1. methylated amorphous SiO2 with 2.8 Si-CH3/nm² and 1.4 OH/nm² (model of SiOCH), trihydrido(trimethylamine)aluminium adsorbed on a full inhibitor layer of (dimethylamino)trimethylsilane (bound by SiMe3(NMe2) + H* → SiC3H9* + C2H7N; 0.7 per nm²), lateral cell area: 1.45 nm²: r2SCAN+rVV10 (remark: one patch of a glass that a learned potential made; the slab may have a lower form) nearest-neighbor distance from the molecule's H to surface Si 3.00 Å, vertical distance of the precursor's Al above the undisturbed layer's highest heavy atom -0.1 Å, sum of the Bader net atomic charges over the adsorbed molecule 0.01 e